Simulation summary

Ni10SnGeO8(BO3)4 (P21/m), neutral O vacancy; r2SCAN+U; total magnetic moment change ΔM upon vacancy formation 0.00 μ_B
(01-12)-oriented delafossite copper gallium oxide surface (R-3m), sites: 1; the study of adsorption in the RPA (on RPBE's orbitals and r2SCAN's structures); adsorption energy of CO in the random phase approximation -0.19 eV
AgIn3As2S2 (P-4m2), (114) surface; r2SCAN+rVV10; ionisation potential from a semi-local functional 5.28 eV; E_vac − E_CBM (semilocal DFT) 5.00 eV
(310)-oriented TiV2O4 surface (Fd-3m); r2SCAN+U; E_ads (NH3, metal/metalloid ion site) -1.44 eV
α-NbPd3; r2SCAN with the RPA's correction; RPA-corrected average energy of a set of vacancies 2.00 eV
Ba7Fe7F34 (C2/m); r2SCAN; crystal density 4.57 g cm⁻³; signed distance to the hull of all other phases (positive above) -1 meV/atom; energy of cohesion 4.94 eV atom⁻¹
LuMg2SbO6 (R3); r2SCAN+U, scaled to measurement; Mn²⁺ emission energy (r2SCAN+U) 1.82 eV
LiTiIrAl (F-43m); r2SCAN; maximum on-site magnetic moment 0.37 μ_B; magnetization 0.13 T; absolute value of the spin polarization at EF 1 %; energy of the lowest non-ferromagnetic order relative to the ferromagnetic state 9 meV per magnetic atom
rock-salt CaTe (Fm-3m), Br on Te's site; a hydrogen-like model (on r2SCAN+rVV10's band mass) (remark: a hydrogen-like estimate); ionisation energy of the defect's deepest level with respect to the nearer band edge (HSE06) 0.04 eV; ionisation energy of the Br donor (E_CBM − ED) from HSE06 0.04 eV
Y4C3 (I-43d); r2SCAN; crystal density 5.32 g cm⁻³; signed distance to the hull of all other phases (positive above) 52 meV/atom; energy of cohesion 6.01 eV atom⁻¹
HgBeTe2 (I-42d), no spin; HSEsol; calculated Eg^dir 1.94 eV; crystal density 7.12 g cm⁻³
Ba8ZrNb19O36 (P4/mmm); r2SCAN; shear modulus 115 GPa; modulus of elasticity in tension 288 GPa